- tetragonal BaMgRhZn2 in P4/mmm, no. 123: DFT (r2SCAN) mean Bader basin volume (Ba) 29.3 Å³, mean Bader basin volume (Mg) 11.0 Å³, mean Bader basin volume (Rh) 34.1 Å³, mean Bader basin volume (Zn) 22.9 Å³
- trigonal Mo3Se2S4 in P3m1, no. 156: r2SCAN+rVV10 mean Bader basin volume (Mo) 12.8 Å³, mean Bader basin volume (Se) 24.3 Å³, mean Bader basin volume (S) 22.0 Å³
- NiZr2Se6 in C2/m: r2SCAN+rVV10 mean Bader basin volume (Ni) 13.8 Å³, mean Bader basin volume (Zr) 13.3 Å³, mean Bader basin volume (Se) 28.2 Å³
- tetragonal V4WCr5 in P4/mmm, no. 123: DFT (r2SCAN) mean Bader basin volume (V) 11.4 Å³, mean Bader basin volume (W) 16.8 Å³, mean Bader basin volume (Cr) 13.2 Å³
- tetragonal NbV4Fe5 in P4/mmm, no. 123: DFT (r2SCAN) mean Bader basin volume (Nb) 15.0 Å³, mean Bader basin volume (V) 10.7 Å³, mean Bader basin volume (Fe) 14.6 Å³
- cubic ZrNiIrSn in F-43m, no. 216: DFT (r2SCAN) mean Bader basin volume (Zr) 12.8 Å³, mean Bader basin volume (Ni) 13.9 Å³, mean Bader basin volume (Ir) 22.2 Å³, mean Bader basin volume (Sn) 17.4 Å³
- orthorhombic MgCo6As2P2 in Amm2, no. 38: DFT (r2SCAN) mean Bader basin volume (Mg) 5.4 Å³, mean Bader basin volume (Co) 10.6 Å³, mean Bader basin volume (As) 17.3 Å³, mean Bader basin volume (P) 13.7 Å³
- triclinic Cu4In3AlSe8 in P1, no. 1: DFT (r2SCAN) mean Bader basin volume (Cu) 15.6 Å³, mean Bader basin volume (In) 21.0 Å³, mean Bader basin volume (Al) 6.7 Å³, mean Bader basin volume (Se) 31.1 Å³
- monoclinic AcH2F6 in C2/m, no. 12: DFT (r2SCAN) mean Bader basin volume (Ac) 20.8 Å³, mean Bader basin volume (H) 0.8 Å³, mean Bader basin volume (F) 15.2 Å³
- orthorhombic TlCaBrCl2 in Cmcm, no. 63: r2SCAN+rVV10 mean Bader basin volume (Tl) 30.3 Å³, mean Bader basin volume (Ca) 13.2 Å³, mean Bader basin volume (Br) 36.9 Å³, mean Bader basin volume (Cl) 31.8 Å³
- rhombohedral BaPuBr6 in R-3, no. 148: r2SCAN+U mean Bader basin volume (Ba) 29.7 Å³, mean Bader basin volume (Pu) 19.3 Å³, mean Bader basin volume (Br) 42.4 Å³
- tetragonal Fe2PaWO8 in I-4m2, no. 119: r2SCAN+U mean Bader basin volume (Fe) 11.1 Å³, mean Bader basin volume (Pa) 15.1 Å³, mean Bader basin volume (W) 8.3 Å³, mean Bader basin volume (O) 12.6 Å³
- C18H12N2O in Pc: r2SCAN+rVV10 mean Bader basin volume (C) 10.3 Å³, mean Bader basin volume (H) 6.3 Å³, mean Bader basin volume (O) 17.3 Å³, mean Bader basin volume (N) 13.6 Å³
- orthorhombic RbCdAlF6 in Imma, no. 74: DFT (r2SCAN) mean Bader basin volume (Rb) 27.3 Å³, mean Bader basin volume (Cd) 14.3 Å³, mean Bader basin volume (Al) 3.0 Å³, mean Bader basin volume (F) 14.7 Å³
- Ba5Ga2Bi in I4/mcm: DFT (r2SCAN) mean Bader basin volume (Ba) 35.9 Å³, mean Bader basin volume (Ga) 43.7 Å³, mean Bader basin volume (Bi) 62.6 Å³
- Ta5NbTe12 in C2/m: r2SCAN+rVV10 mean Bader basin volume (Ta) 15.7 Å³, mean Bader basin volume (Nb) 15.5 Å³, mean Bader basin volume (Te) 33.4 Å³
- trigonal La9Al3O2 in P-3m1, no. 164: DFT (r2SCAN) mean Bader basin volume (La) 27.0 Å³, mean Bader basin volume (Al) 38.9 Å³, mean Bader basin volume (O) 12.0 Å³
- trigonal RaGaSiH in P3m1, no. 156: DFT (r2SCAN) mean Bader basin volume (Ra) 30.4 Å³, mean Bader basin volume (Ga) 19.4 Å³, mean Bader basin volume (Si) 30.3 Å³, mean Bader basin volume (H) 8.3 Å³
- trigonal CsMnIO6 in P312, no. 149: DFT (r2SCAN) mean Bader basin volume (Cs) 36.9 Å³, mean Bader basin volume (Mn) 6.8 Å³, mean Bader basin volume (I) 8.7 Å³, mean Bader basin volume (O) 15.0 Å³
- cubic Ba4As3 in I-43d, no. 220: r2SCAN+rVV10 mean Bader basin volume (Ba) 28.9 Å³, mean Bader basin volume (As) 42.7 Å³
- CaNiFeO(PO4)2 in Pnma: r2SCAN+U mean Bader basin volume (Ca) 12.2 Å³, mean Bader basin volume (Ni) 8.8 Å³, mean Bader basin volume (Fe) 7.2 Å³, mean Bader basin volume (P) 2.8 Å³, mean Bader basin volume (O) 14.5 Å³
- rhombohedral LiNbBr6 in R-3, no. 148: r2SCAN+rVV10 mean Bader basin volume (Li) 3.9 Å³, mean Bader basin volume (Nb) 12.2 Å³, mean Bader basin volume (Br) 33.7 Å³
- monoclinic ZnNiGe2O6 in P21/c, no. 14: r2SCAN+U mean Bader basin volume (Zn) 9.4 Å³, mean Bader basin volume (Ni) 8.9 Å³, mean Bader basin volume (Ge) 7.8 Å³, mean Bader basin volume (O) 13.3 Å³
- BaPd4BiP2 in P4/mmm: DFT (r2SCAN) mean Bader basin volume (Ba) 26.7 Å³, mean Bader basin volume (Pd) 19.6 Å³, mean Bader basin volume (Bi) 24.2 Å³, mean Bader basin volume (P) 21.1 Å³